Hf4ON(100) slab in P2/m, monoclinic by r²SCAN+rVV10 => work function 4.1 eV
ScCu4Al(131) slab in Cmmm, orthorhombic by r²SCAN => work function 4.2 eV
VMn2B4(112) slab in Immm, orthorhombic by r²SCAN => work function 4.8 eV
Zr3AlN(130) slab in Cmcm, orthorhombic by r²SCAN+rVV10 => work function 3.8 eV
TiSb2(112) slab in I4/mcm, tetragonal by r²SCAN => work function 4.5 eV
La2Al2Sn(211) slab in P4/mbm, tetragonal by r²SCAN => work function 3.5 eV
La2Ga2Si(010) slab in Cmcm, orthorhombic by r²SCAN+rVV10 => work function 2.3 eV
B2 VFe(211) slab by r²SCAN => work function 4.0 eV